Ru4IrCu3Al6 (Amm2) ((001) biaxial strain, ε = +1%) was studied in r²SCAN, where its lattice parameter a equals 3.045 Å, its cell length b equals 4.165 Å, its c-axis lattice parameter equals 29.34 Å, its volumetric mass density equals 8.469 g cm⁻³, its mean distance to the closest neighbouring atom equals 2.531 Å and its shortest Al–neighbor distance in the first coordination shell equals 2.441 Å.

Within PBE, In3P2As (Imm2) is found to have a V/N of 27.7 Å3/atom.

LaCuOSe (P4/nmm) (+1% biaxial strain in the (001) plane) was studied in PBEsol (remark: without LO-TO splitting), where its highest optical phonon frequency at Γ equals 428 cm-1.

Zr3Si3N8 (C2) (at 4 GPa) was studied in HSE06@PBE, where its calculated direct band gap equals 2.835 eV.

Within LDA, Ba2YTaF12 (C222) (+2% uniaxial deformation along [010]) is found to have a calculated direct band gap of 4.399 eV.

Within PBEsol, BaSrTi2O6 (Fm-3m) (+1.5% uniaxial deformation along [111]) is found to have a lowest optical phonon frequency at Γ (imaginary shown as negative) of -159.9 cm-1.

NaLiCu2Se2 (Immm) was studied in PBEsol, where its harmonic average of the effective mass of holes over crystal directions equals 0.891 m_0.

Within vdW-DF-cx, ordered W0.5Mo0.5 (Cmmm) ((100) biaxial strain, ε = +1%) (remark: doubtful: it includes the strain energy of another functional's geometry) is found to have an E_strain of 4.890 meV/atom.

TlNbSe2Te2 (P-6m2) was studied in r2SCAN+D3(BJ), where its V/N equals 25.7 Å3/atom.

YLuH6O6 (P-6) was studied in PBE, where its electron effective mass equals 0.52 m_0.

Ru2Rh (C2/c) was studied in optB88-vdW, where its V/N equals 14.0 Å3/atom.

Within r²SCAN, Ba3HfTi2O9 (Cmm2) is found to have an electron effective mass of 0.71 m_0.